- cubic Ta3Rh (space group Pm-3n, cubic): r2SCAN+SOC electronic density of states near the Fermi level (within about 0.4 eV) 0.599 states/eV per atom
- monoclinic Zr2Cu2SiGeP2 (space group P21/m, monoclinic), superlattice period 2 + 2: r2SCAN mean atomic volume 15 A^3/atom